ordered KI0.75Cl0.25 [#65] by r2SCAN + spin-orbit coupling -> spin-orbit-induced spin splitting in the valence band 0.00 meV, VB spin-splitting coefficient α 0.00 eV Å, spin splitting of the conduction band 0.00 meV, CB spin-splitting coefficient α 0.00 eV Å
CaZn(TeO3)2 [#15] by r2SCAN + spin-orbit coupling -> spin-orbit-induced spin splitting in the valence band 0.00 meV, VB spin-splitting coefficient α 0.00 eV Å, spin splitting of the conduction band 0.00 meV, CB spin-splitting coefficient α 0.00 eV Å
Li2Ca2Si5O13 [P-1] by r2SCAN + spin-orbit coupling -> spin-orbit-induced spin splitting in the valence band 0.00 meV, VB spin-splitting coefficient α 0.00 eV Å, spin splitting of the conduction band 0.00 meV, CB spin-splitting coefficient α 0.00 eV Å
Na2ZrSb2Se6 [C2/m] by r2SCAN + spin-orbit coupling -> spin-orbit-induced spin splitting in the valence band 0.00 meV, VB spin-splitting coefficient α 0.00 eV Å, spin splitting of the conduction band 0.00 meV, CB spin-splitting coefficient α 0.00 eV Å
KC2O2N5 [#2] by r2SCAN + spin-orbit coupling -> spin-orbit-induced spin splitting in the valence band 0.00 meV, VB spin-splitting coefficient α 0.00 eV Å, spin splitting of the conduction band 0.00 meV, CB spin-splitting coefficient α 0.00 eV Å
AgCdGaTe3 [Cm] by r2SCAN + spin-orbit coupling -> spin-orbit-induced spin splitting in the valence band 23 meV, VB spin-splitting coefficient α 1.1 eV Å, spin splitting of the conduction band 13 meV, CB spin-splitting coefficient α 1.2 eV Å
Rb3SrCa2Cl9 [P-3m1] by r2SCAN + spin-orbit coupling -> spin-orbit-induced spin splitting in the valence band 0.00 meV, VB spin-splitting coefficient α 0.00 eV Å, spin splitting of the conduction band 0.00 meV, CB spin-splitting coefficient α 0.00 eV Å
Rb2CuAuH6 [I4/mmm] by r2SCAN + spin-orbit coupling -> spin-orbit-induced spin splitting in the valence band 0.00 meV, VB spin-splitting coefficient α 0.00 eV Å, spin splitting of the conduction band 0.00 meV, CB spin-splitting coefficient α 0.00 eV Å
CsClF4 [#140] by r2SCAN + spin-orbit coupling -> spin-orbit-induced spin splitting in the valence band 0.00 meV, VB spin-splitting coefficient α 0.00 eV Å, spin splitting of the conduction band 0.00 meV, CB spin-splitting coefficient α 0.00 eV Å
MgAl2Se4 [R-3m] by r2SCAN + spin-orbit coupling -> spin-orbit-induced spin splitting in the valence band 0.00 meV, VB spin-splitting coefficient α 0.00 eV Å, spin splitting of the conduction band 0.00 meV, CB spin-splitting coefficient α 0.00 eV Å
YBiGeO5 [#61] by r2SCAN + spin-orbit coupling -> spin-orbit-induced spin splitting in the valence band 0.00 meV, VB spin-splitting coefficient α 0.00 eV Å, spin splitting of the conduction band 0.00 meV, CB spin-splitting coefficient α 0.00 eV Å
YNbPt2Sn2 [#31] by r2SCAN + spin-orbit coupling -> spin-orbit-induced spin splitting in the valence band 0.00 meV, VB spin-splitting coefficient α 0.07 eV Å, spin splitting of the conduction band 6 meV
LiAgSe [Pmn21] by r2SCAN + spin-orbit coupling -> spin-orbit-induced spin splitting in the valence band 0.00 meV, VB spin-splitting coefficient α 0.16 eV Å, spin splitting of the conduction band 0.00 meV, CB spin-splitting coefficient α 0.05 eV Å
Na2ScSbSe4 [#10] by r2SCAN + spin-orbit coupling -> spin-orbit-induced spin splitting in the valence band 0.00 meV, VB spin-splitting coefficient α 0.00 eV Å, spin splitting of the conduction band 0.00 meV, CB spin-splitting coefficient α 0.00 eV Å
Cs2PbZnBr6 [#225] by r2SCAN + spin-orbit coupling -> spin-orbit-induced spin splitting in the valence band 0.00 meV, VB spin-splitting coefficient α 0.00 eV Å, spin splitting of the conduction band 0.00 meV, CB spin-splitting coefficient α 0.00 eV Å
LiBaAlF6 [#14] by r2SCAN + spin-orbit coupling -> spin-orbit-induced spin splitting in the valence band 0.00 meV, VB spin-splitting coefficient α 0.00 eV Å, spin splitting of the conduction band 0.00 meV, CB spin-splitting coefficient α 0.00 eV Å